First-principles data

| Compound | Symmetry | Case | Method | Remark | Yttrium-89 principal hyperfine coupling closest to zero [MHz] | Intermediate-magnitude principal value of the ⁸⁹Y hyperfine tensor [MHz] | ⁸⁹Y HFC principal value (largest in magnitude) [MHz] |
|---|---|---|---|---|---|---|---|
| alpha-alumina | #167 | Al-site Hf paired with Al-site Y, charge 0, spin 1/2, about C3 symmetry, nucleus: Y with 6 O at 2.09 to 2.28 Å, part of the defect, 2.82 Å from the atom with the most spin | HSE06 | hardly checked against measurements for such a metal; the orbital term is left out, and may be large; the isotropic part lacks core polarization | -12.9 | -12.9 | -16.3 |
| cubic yttrium oxide | - | Y-site Ca paired with O-site N, charge +2, spin 1, on the Y site with 6 O at a mean 2.28 Å, about C1 symmetry, nucleus: Y with 6 O at 2.16 to 2.63 Å, 3.4 Å from the atom with the most spin | HSE06 | the isotropic part lacks core polarization | -1.77 | -1.78 | -3.51 |